r2SCAN-D4//ωB97X-D3(BJ) predicts that loss of a neutral Sb atom on electron ionization of gaseous Sb(SH) to leave SH⁺ and 2 free electrons (remark: not checked against measurements) has a thermodynamic threshold (T = 0 K) of 12.81 eV.
B2GP-PLYP-D3(BJ)//ωB97X-D3(BJ) predicts that the gas-phase dissociative electron attachment e⁻ + TeEtCl → TeEt + Cl⁻ (remark: not checked against measurements) has a thermodynamic threshold (T = 0 K) of -0.90 eV.
PBE0-D3(BJ)//ωB97X-D3(BJ) predicts that the gas-phase dissociative ionization e⁻ + Rh(MeCp)(CO) → Rh(MeCp) + CO⁺ + 2 e⁻ (remark: not checked against measurements; a ground state's spin is unsure) has a thermodynamic threshold (T = 0 K) of 16.09 eV.
PBE0-D3(BJ)//ωB97X-D3(BJ) predicts that electron-impact dissociative attachment of CoF<sub>2</sub> gas forming CoF and F⁻ (remark: not checked against measurements; a ground state's spin is unsure) has a thermodynamic threshold (T = 0 K) of 2.07 eV.
B2GP-PLYP-D3(BJ)//ωB97X-D3(BJ) predicts that the gas-phase electron-impact dissociative ionization e + MgClI → MgI⁺ + Cl + 2e (remark: not checked against measurements) has a thermodynamic threshold (T = 0 K) of 12.05 eV.
CCSD(T)//ωB97X-D3(BJ) gives the gas-phase dissociative electron attachment e⁻ + Ti(vinyl)Cl3 → Ti(vinyl)Cl2 + Cl⁻ (remark: not checked against measurements; some of this molecule's thresholds have a large triples correction) a thermodynamic threshold (T = 0 K) of 0.60 eV.
B2GP-PLYP-D3(BJ)//ωB97X-D3(BJ) gives the gas-phase dissociative electron attachment e⁻ + CuCp(NH3) → Cu(NH3) + Cp⁻ (remark: not checked against measurements) a thermodynamic threshold (T = 0 K) of 1.52 eV.
CCSD(T)//ωB97X-D3(BJ) predicts that the gas-phase dissociative electron attachment e⁻ + Bi(vinyl) → Bi⁻ + C2H3 (remark: not checked against measurements) has a thermodynamic threshold (T = 0 K) of 1.00 eV.
r2SCAN-D4//ωB97X-D3(BJ) gives the dissociative attachment process e + SnCl<sub>3</sub>(NSi<sub>2</sub>H<sub>6</sub>) → Cl + SnCl<sub>2</sub>(NSi<sub>2</sub>H<sub>6</sub>)⁻ in the gas phase (remark: not checked against measurements) a thermodynamic threshold (T = 0 K) of -0.29 eV.
PBE0-D3(BJ)//ωB97X-D3(BJ) predicts that the gas-phase ion-pair formation e⁻ + AsMe2 → AsMe⁺ + CH3⁻ + e⁻ (remark: not checked against measurements) has a thermodynamic threshold (T = 0 K) of 11.21 eV.
PBE0-D3(BJ)//ωB97X-D3(BJ) gives the gas-phase dissociative electron attachment e⁻ + GeMe2(OH)2 → GeMe(OH)2⁻ + CH3 (remark: not checked against measurements) a thermodynamic threshold (T = 0 K) of 1.59 eV.
PBE0-D3(BJ)//ωB97X-D3(BJ) predicts that the gas-phase dissociative ionization e⁻ + Ta(NtBu)(NH2) → Ta(NtBu)⁺ + NH2 + 2 e⁻ (remark: not checked against measurements; a ground state's spin is unsure) has a thermodynamic threshold (T = 0 K) of 10.84 eV.